[HSE06] HfTaSi, (001) thin film, ≈7-Å-thick layer with the outermost Hf substituted by Nb, indices in the ordered crystal's lattice basis: theoretical E_gap = 0.00 eV